| Formula | Case | Method | Remark | Energy of formation from the perovskites, 0.5 BaTiO$_{3}$ + 0.5 CaHfO$_{3}$ [meV per formula unit] |
|---|---|---|---|---|
| perovskite-phase BaTiO$_{3}$ with Ca occupying 4 of the Ba sites and Hf occupying 4 of the Ti sites in 8 formula units | one special quasirandom structure, stress-free | GGA-PBEsol | not checked against measurements; the perovskite cell's tilts and polarity may come from its cation order | 182.9 |